Computed values

Calculations on Nb6InPt (P-4m2) (2 + 2 superlattice) with r2SCAN meta-GGA yield a density of states N(E) averaged over approximately EF ± 0.4 eV of 0.963 states/eV per atom.
With AM05, we obtain for tetragonal NiCoSi₄ (No. 123) a density of states N(E) averaged over approximately EF ± 0.4 eV of 0.193 states/eV per atom.
With r2SCAN meta-GGA, we obtain for tetragonal TaAsP (No. 123) (1 + 1 superlattice) a density of states N(E) averaged over approximately EF ± 0.4 eV of 0.406 states/eV per atom.
Calculations on rhombohedral NiPtFeMn (No. 160) with LDA (VWN) (remark: not the ground state; doubtful: the average over energy may be far from the value at the Fermi level itself, and can even change the other way) yield a density of states N(E) averaged over approximately EF ± 0.4 eV of 1.343 states/eV per atom.